Simulation summary

1. amorphous SiO2 surface bearing 4.1 OH groups per nm², RuO4 adsorbed on a full inhibitor layer of CF3COOH (bound by CF3COOH + OH* → C2O2F3* + H2O; 3.4 per nm²), less one molecule per cell,, 1.45 nm² supercell: transition-state theory on ωB97M-V//r2SCAN+rVV10 (remark: not checked against measurements; one patch of a glass that a learned potential made; the slab has a lower form; with estimated vibrations) Arrhenius activation energy of molecular desorption at 250 °C 0.37 eV, log10 of the molecular desorption rate constant in s⁻¹ at 150 °C 11.0, log10 of the molecular desorption rate constant in s⁻¹ at 250 °C 11.8, log10 of the molecular desorption rate constant in s⁻¹ at 350 °C 12.4
2. HF adsorbed on Si-terminated t-MoSi2(112): RPBE//rev-vdW-DF2 (remark: the same calculation in rev-vdW-DF2 missed its lab check) adsorbate binding energy (negative = attractive) -0.09 eV
3. Rh2Si (111) surface (#62), outer planes as cut: Rh/Rh/Rh/Rh at depths of 0.0/0.1/0.3/0.5 Å, axes: 5.5 × 3.9 × 7.4 Å: rev-vdW-DF2 (remark: not checked against measurements) surface energy γ (at mid-range chemical potentials) 2.49 J/m², surface energy γ (Si-poor limit) 2.42 J/m², surface energy γ (Si-rich limit) 2.56 J/m²
4. gas-phase reaction GaF3(NHMe2) → GaF3 + HNMe2: a collision-limit estimate on PBE0-D3(BJ) (remark: not checked against measurements) log10 of an upper bound on the high-pressure rate constant in s⁻¹ at 200 °C -0.9, log10 of an upper bound on the high-pressure rate constant in s⁻¹ at 300 °C 2.4, log10 of an upper bound on the high-pressure rate constant in s⁻¹ at 400 °C 4.7
5. hydrolysis of the Si–N bond in the silicon nitride cluster model Si(NH2)2(OH)-NHSiH3 by water in aqueous solution, extra explicit H2O: 3, medium: pure water, mechanism: associative: r2SCAN-D4/SMD//B3LYP-D4 (remark: this method missed its lab check; ωB97M-V's Si-N barriers are far below those from measured etch rates) Gibbs free energy barrier at 25 °C (largest rise from the reactants or any preceding minimum) 52.8 kJ mol⁻¹, common logarithm of the transition-state theory (TST) rate per bond per second in pure water at 25 °C 3.5
6. amorphous In-Ga-Zn oxide (In:Ga:Zn = 3:1:1), Ga atom (neighbours O at 1.87, 1.91 and 1.96 Å; nearest metal Ga at 2.89 Å; 1.64 Å from the defect) with the most spin in its sphere at an O vacancy holding one H (charge 0; as H on metal; the missing O was bonded to 3 In and 1 Ga; nearest metals Ga at 1.6 Å, In at 2.3 Å, In at 2.5 Å, In at 3.6 Å and Ga at 3.8 Å): HSE06 on r2SCAN geometries (remark: a learned potential made the glass; it may ionize in a larger cell; this form is never the stable one in HSE06) s-like net spin within the atom's PAW radius 0.184 electrons, p-electron spin moment of the atom within its PAW sphere 0.089 electrons, d-projected spin population within the atomic PAW sphere 0.010 electrons
7. alpha-Si3N4 (#159), Sc(Si), Wyckoff 6c, CN = 4 (N), d_avg = 1.74 Å: r2SCAN nearest-neighbour Sc–N distance, charge state +1 2.02 Å, off-centre displacement of the Sc atom at charge +1 1.67 Å, nearest-neighbour Sc–N distance, charge state -1 1.98 Å, off-centre displacement of the Sc atom at charge -1 0.14 Å
8. LaTe2 (Pma2), r2SCAN structure, axes b < a < c: PBEsol (remark: without dispersion, so weakly bound layers or chains may lie too far apart) specific Sharvin conductance, (111) plane 0.0535 ×10¹⁵ S/m²
9. zinc-blende GaP (#216), Zr(Ga): r2SCAN with HSE06 band edges (remark: less sure for a partly filled d or f shell; this method missed its lab check) trap level Et − Ev (+1/0) 1.33 eV, trap depth Ec − Et (+1/0) 0.93 eV, trap level Et − Ev (0/-1) 1.92 eV, trap depth Ec − Et (0/-1) 0.34 eV
10. corundum-type Ga2O3, La(Ga): HSE06 300 K emission peak width (FWHM) for capture of a CBM electron by the +1 charge state 0.79 eV
11. gaseous [LiCl]2, name: lithium chloride dimer: ωB97M-V//ωB97X-D3(BJ) energy change of the cation on relaxation from the neutral geometry -1.20 eV
12. gas-phase ion-pair formation e⁻ + ZrCl4(py) → ZrCl4⁻ + pyridine⁺ + e⁻, py: pyridine: ωB97M-V//ωB97X-D3(BJ) (remark: not checked against measurements) thermodynamic threshold (T = 0 K) 8.42 eV
13. CO2* → CO* + O* on Ni/Si-terminated NiSi(111): harmonic transition-state theory on r2SCAN+rVV10//rev-vdW-DF2 (remark: the same calculation in rev-vdW-DF2 missed its lab check on barriers) base-10 logarithm of the forward reaction rate constant in s⁻¹ at 200 °C 7.5, base-10 logarithm of the forward reaction rate constant in s⁻¹ at 300 °C 8.5, base-10 logarithm of the forward reaction rate constant in s⁻¹ at 400 °C 9.3, log10(k_rev/s⁻¹) at 300 °C, per site at unit coverages 2.1, log10 of the reaction probability per gas-surface collision at 300 °C 0.0
14. low-density a-InGaZnO4 (ρ = 5.53 g/cm³), Zn atom (bonded to 4 O; 2.47 Å from the defect) at an O vacancy holding one H (charge -1; as H on metal; the missing O was bonded to 1 Ga and 2 Zn; nearest metals Zn at 1.8 Å, Zn at 2.5 Å, Ga at 2.7 Å, Zn at 3.4 Å and Ga at 3.8 Å): r2SCAN (remark: not checked against measurements; a learned potential made the glass; metals trap two of the electrons, and in HSE06 such forms are almost never as stable as charge +1; without the cell's charged background, about 0.2 eV higher per unit of positive charge; with the core hole its sign may differ) initial-state Zn 1s binding energy relative to the average for zinc in the defect-free film 0.10 eV, initial-state Zn 1s core-level binding energy shift relative to the same atom in the defect-free structure 0.48 eV
15. the gas-phase ion-pair formation e⁻ + Ti(C5Me5) → Ti⁺ + C5Me5⁻ + e⁻: ωB97M-V//ωB97X-D3(BJ) (remark: not checked against measurements; far from the other functionals; a ground state's spin is unsure) thermodynamic threshold (T = 0 K) 8.48 eV
16. loss of one H atom from adsorbed CH2CO to the Ir(111) surface, leaving CHCO* and H*: optB88-vdW//rev-vdW-DF2 (remark: the same calculation in rev-vdW-DF2 missed its lab check) transition-state energy relative to the adsorbed reactant 0.42 eV, transition-state energy relative to the gas-phase reactant -1.32 eV